r2SCAN+rVV10 run on otherwise H-covered Si(001)-2×1, reaction GeH3C4H9(g) → GeH2C4H9* + H* (dissociative adsorption) at the two atoms of one dimer (bare Si and bare Si), 2.36 nm² cell (remark: this method missed its lab check on barriers) finished: energy barrier relative to the adsorbed reactants = 0.24 eV, E(TS) − E(separated reactants) = -0.41 eV, activation energy of the backward reaction = 2.31 eV, effective barrier (largest climb from any state to a later one along the reaction path) = 0.24 eV